formula & symmetry & system & functional & remark & energy relative to the R3m order with 14% unlike pairs [meV/atom] \\
\hline
Ga$_{2}$AlB$_{2}$P$_{5}$ & R3m & 29% unlike-species pairs, R3m ordering & PET-OMAD-S (machine-learned potential) & - & 7.388 \\
Cd5SSeTe3 & R3m & R3m order with 7% unlike pairs & HSE06 & doubtful: it includes the strain energy of another functional's geometry & 0.132 \\